Calculated properties

When CO-precovered Mo(110) (7.1 CO per nm²) with adsorbed CH<sub>2</sub>OH (simulation cell of 1.12 nm² in the surface plane) is calculated with rev-vdW-DF2 (remark: this method missed its lab check on clean surfaces), the formation energy (against CH4(g), H2O(g) and H2(g)) is 0.58 eV and the change in adsorption energy from the clean surface (positive if weaker) is 0.10 eV.
We ran r2SCAN molecular dynamics on the recoil ejection of ZnF from the surface of reconstructed amorphous InGaZnO<sub>4</sub> with OH, plus 5.2 HF per nm² (kick along the outward surface normal applied to ZnF as a unit, bridging ligands included, 3 Zn-O, 1 Zn-F and 1 F-Zn surface bonds, Zn 3.80 Å beneath the topmost atom, 1.16 nm² supercell, T = 0 K) (remark: not checked against measurements; may be off, as the trajectory didn't conserve energy well; a learned potential made the glass) and found that its outward kinetic energy left to the ZnF2(OH2) once it has escaped (estimated after a recoil of 10.98 eV) is 0.01 eV.
We ran PBEsol on atomic N_ads on the (111) face of Rh [Fm-3m] (N adsorbed at the close-packed B step (triangular microfacet) of unreconstructed stepped (332) with 12.3 Å wide terraces, coordinated to 1 edge, 1 terrace and 2 step-base Rh, one adsorbate every 8.0 Å along the step) and found that its height above the unrelaxed step edge is -0.99 Å, its offset from the unrelaxed step edge towards the lower terrace is 1.57 Å and its shortest N-Rh distance is 1.94 Å.
When Si–Si hydrolysis of SiH(OH)<sub>2</sub>-SiH<sub>3</sub> (silicon cluster model, aqueous, NH<sub>3</sub>-assisted) (3 extra explicit H2O, [etchant] = 1 M, associative pathway) is calculated with LC-ωPBE-D3(BJ)/SMD//B3LYP-D4 (remark: this method missed its lab check), the Gibbs energy of the product complex relative to the separated reactants (25 °C) is -96.4 kJ/mol.
When Cl<sub>i</sub> in Zn<sub>7</sub>MgSe<sub>8</sub> [F-43m] (ordered alloy) is calculated with HSE06, the distance from the Cl atom to its nearest neighbour, Zn (charge +1) is 2.40 Å and the distance from the Cl atom to its nearest neighbour, Mg (charge -1) is 2.36 Å.
We ran r²SCAN on an O atom (bonded to 3 In; to 4 In without the defect; 2.92 Å from the defect) at interstitial H (charge +1; as a hydroxyl; nearest metals In at 2.8 Å, In at 2.9 Å, In at 2.9 Å, In at 3.0 Å and In at 3.0 Å) in non-crystalline In–Ga–Zn oxide with [In]:[Ga]:[Zn] = 10:1:1 (remark: such values missed their lab check; a learned potential made the glass; includes a lasting rearrangement of the glass) and found that its quadrupole coupling C_Q of ¹⁷O is 5.29 MHz and its field-gradient asymmetry η is 0.44.
We ran r²SCAN on a Zn atom (with a share of the trapped electrons; neighbours O at 1.96, 2.01 and 2.15 Å; nearest metal Ga at 2.70 Å; 2.2 Å from the defect) at interstitial H (charge -1; as a hydroxyl; nearest metals Zn at 2.2 Å, Zn at 2.4 Å, Zn at 2.5 Å, In at 3.0 Å and In at 3.1 Å) in non-crystalline In–Ga–Zn oxide with [In]:[Ga]:[Zn] = 3:2:1 (remark: a learned potential made the glass; the structure isn't a minimum in HSE06; it may ionize in a larger cell; metals trap two of the electrons, and in HSE06 such forms are almost never as stable as charge +1) and found that its gain of s electrons in the atom's sphere (relative to the same atom without the defect) is 0.05.
We ran RPBE//r2SCAN+rVV10 on the reaction SnH2* → SnH* + H* (decomposition of an adsorbed fragment; the group's H moves to a surface Ge atom that is bonded to its site) bridging neighbouring atoms of two dimers in one row (Ge and Ge) on clean Ge(001)-(2×1) apart from the reaction site (2.56 nm² slab cell) (remark: r2SCAN+rVV10 missed its lab check on barriers; a state with two lone dangling bonds may have a lower, spin-polarized form; the surface rearranged as it relaxed) and found that its activation barrier is 0.63 eV and its reverse barrier is 1.30 eV.
When a Ga atom (neighbours O at 1.81, 1.83, 1.86 and 1.94 Å; nearest metal Zn at 3.17 Å; 5.26 Å from the defect) at an O vacancy holding one H (charge 0; as H on metal; the missing O was bonded to 1 Ga and 3 Zn; nearest metals Zn at 1.8 Å, Zn at 2.0 Å, Ga at 2.2 Å, Zn at 2.5 Å and Zn at 3.2 Å) in non-crystalline In–Ga–Zn oxide with [In]:[Ga]:[Zn] = 1:3:6 is calculated with r²SCAN (remark: a learned potential made the glass; this form is never the stable one in HSE06), the net s spin on the atom (in its PAW sphere) is 0.008 electrons, the net p spin on the atom (in its PAW sphere) is 0.010 electrons and the net d spin on the atom (in its PAW sphere) is 0.002 electrons.
When the reaction P(SiH3)3(g) + Cl* → P(SiH3)2* + SiH3Cl(g) (exchange with a surface group; the two bonds swap partners) at a surface Si atom on Cl-covered Si(001)-2×1 (2.36 nm² cell) is calculated with HSE06-D3(BJ)//r2SCAN+rVV10 with a ωB97M-V cluster correction (remark: not checked against measurements), the adsorption energy before reaction (negative if bound) is -0.41 eV, the reaction energy (from the separated reactants to the separated products) is -0.12 eV and the reaction energy (from the separated reactants to the adsorbed products, before desorption) is 0.09 eV.
When oxygen vacancy in amorphous In–Ga–Zn–O (In:Ga:Zn = 3:1:2) (S3 (168-atom structural model)) is calculated with HISS + transition-state theory with r2SCAN prefactors (remark: a learned potential made the glass; not checked against measurements; corrected for the glass's own relaxation), the log10 of the defect's diffusivity in cm²/s (at 100 °C, Fermi level at the conduction band minimum, with trapping at charge 0) is -22.1, the log10 of the defect's diffusivity in cm²/s (at 200 °C, Fermi level at the conduction band minimum, with trapping at charge 0) is -17.7 and the log10 of the defect's diffusivity in cm²/s (at 300 °C, Fermi level at the conduction band minimum, with trapping at charge 0) is -14.8.
We ran HSE06 on the C<sub>B</sub>-C<sub>B</sub> associate in c-BN (ground-state structure at each charge state q) (remark: not checked against measurements) and found that its relaxation volume (charge 0) is 2.4 Å³, its slope of the formation energy with tensile biaxial strain in the (001) plane (charge 0, minimum over orientations) is -135 meV/%, its slope of the formation energy with tensile biaxial strain in the (001) plane (charge 0, maximum over orientations) is -13 meV/%, its slope of the formation energy with tensile strain under uniaxial stress along [110] (charge 0, minimum over orientations) is -96 meV/% and its slope of the formation energy with tensile strain under uniaxial stress along [110] (charge 0, maximum over orientations) is 83 meV/%.
When Ga on Si's site next to Ga on Si's site in zinc-blende SiGe [F-43m] (an ordered alloy, charge -1, spin 1/2, about C2v symmetry, nucleus: Si with 4 Ge at 2.40 Å, 6.05 Å from the atom with the most spin, mean of 2 alike) is calculated with HSE06 (remark: the cell is far too small for this state; the isotropic part lacks core polarization), the principal ²⁹Si hyperfine value (smallest in size) is -0.36 MHz, the principal ²⁹Si hyperfine value (middle in size) is -0.78 MHz and the principal ²⁹Si hyperfine value (largest in size) is -11.4 MHz.
We ran HSE06 on the N<sub>i</sub>-Zr<sub>Hf</sub> associate in monoclinic HfO<sub>2</sub> [P2<sub>1</sub>/c] (charge 0, spin 1/2, about C1 symmetry, nucleus: O with 1 N at 1.38 Å, 2 Hf at 2.16 to 2.22 Å and 1 Zr at 2.32 Å, 1.38 Å from the atom with the most spin) (remark: this charge is never the stable one) and found that its net p spin on the atom (in its PAW sphere) is 0.160 electrons.
We ran HSE06 on r2SCAN geometries on a Zn atom (bonded to 4 O; 3.78 Å from the defect) at an O vacancy (charge +2; the missing O was bonded to 1 Ga and 3 Zn; nearest metals Zn at 1.8 Å, Zn at 2.1 Å, Zn at 2.3 Å, Ga at 2.5 Å and Zn at 3.2 Å) in amorphous Ga-Zn-O with Ga:Zn = 1:5 (remark: such values missed their lab check; a learned potential made the glass) and found that its quadrupole coupling C_Q of ⁶⁷Zn is 10.4 MHz.
When a C atom (bonded to 3 H and Si; one of 6 alike) of intact adsorbed SiMe3(NHSiMe3) on bare AlN(10-10) (coverage 0.59 per nm²) is calculated with HSE06 ΔSCF on r2SCAN+rVV10 geometries (remark: its lab check passed, but had no case like this; at best metastable, as a reacted form is lower), the core-level C 1s binding energy (from the vacuum level of the adsorbate-free surface, calibrated to one measured line) is 290.15 eV.
When gaseous Fe(CO)4(N2) (name: tetracarbonyl(dinitrogen)iron) is calculated with ωB97M-V//ωB97X-D3(BJ) (remark: not checked against measurements; far from the other functionals; the double hybrid and the other functionals disagree), the adiabatic ionization energy is 6.90 eV.
We ran transition-state theory with Eckart tunneling on CCSD(T)//ωB97X-D3(BJ) on the gas-phase addition MoOCl4 + H2S → Mo(OH)(SH)Cl4 (remark: not checked against measurements; may be far slower at low pressure; its basis overbinds saddles with such heavy atoms, so the barrier is probably too low) and found that its log10 of the rate constant in cm³ molecule⁻¹ s⁻¹ (100 °C, high-pressure limit) is -32.3, its log10 of the rate constant in cm³ molecule⁻¹ s⁻¹ (200 °C, high-pressure limit) is -28.4, its log10 of the rate constant in cm³ molecule⁻¹ s⁻¹ (300 °C, high-pressure limit) is -25.7 and its log10 of the rate constant in cm³ molecule⁻¹ s⁻¹ (400 °C, high-pressure limit) is -23.9.
We ran LAK on r2SCAN geometries on GaSb (F-43m) with Te replacing 3.12% of the Sb atoms (5.5×10²⁰ cm⁻³) (regular array of uncharged dopant atoms, r2SCAN+rVV10-optimized cell of the undoped host, spin-orbit effects omitted) (remark: the same calculation in HSE06 missed its lab check) and found that its calculated change in the band gap on doping (between the host-like band edges) is -0.012 eV.
We ran r2SCAN-D4//ωB97X-D3(BJ) on the reaction of Ti(OH)<sub>3</sub>Cl with H<sub>2</sub>O to form Ti(OH)<sub>4</sub> and HCl in the gas phase (remark: the same calculation in ωB97M-V missed its lab check on activation energies; the saddle lies below the separated products) and found that its activation enthalpy at 298 K (from separated reactants, singlet path) is 5.8 kJ/mol.
We ran DD-PBE0 on HSE06 geometries on the Zr<sub>Al</sub>-Y<sub>Al</sub> associate in sapphire (Al<sub>2</sub>O<sub>3</sub>) (charge -1, spin 1, about C1 symmetry, nucleus: Al with 6 O at 1.73 to 2.05 Å, 3.64 Å from the atom with the most spin) (remark: the isotropic part lacks core polarization) and found that its isotropic ²⁷Al hyperfine coupling a is 9.42 MHz and its axial ²⁷Al hyperfine coupling b (A∥ = a + 2b) is 0.68 MHz.
When Pd<sub>i</sub> in zircon (ZrSiO<sub>4</sub>) is calculated with DD-RSH-CAM, the distance from the Pd atom to its nearest neighbour, Si (charge -3) is 2.22 Å.
We ran B3LYP-D4/C-PCM on the transition state in the aqueous cleavage of the Ge-Ge bond of GeH2(OH)-GeH3 (a cluster model of germanium) by HF with H3O⁺ (3 further explicit waters, etchant at 1 mol/L, its parts already together, direct path with no adduct; at this point: Ge-F forms, Ge-Ge breaks and 3 H transfers) and found that its Ge-Ge distance (bond to the leaving group) is 3.240 Å, its magnitude of the imaginary frequency is 76 cm-1, its Ge-F distance (forming bond) is 1.831 Å and its angle between the forming bond and the bond to the leaving group is 170 degrees.
When C<sub>Se</sub> in cristobalite-like GeSe<sub>2</sub> [I-42d] (atoms exchanged with reservoirs of the pure elements) is calculated with HSE06 (remark: not checked against measurements), the formation energy with Fermi level at valence band top (charge +2) is 3.69 eV and the formation energy with Fermi level at valence band top (charge +1) is 3.77 eV.